Ni₃B₂ (Immm, #71), uniaxially strained by +2% along [001] | PET-OMat-S (machine-learned potential) | V/N 8.6 Å^3/atom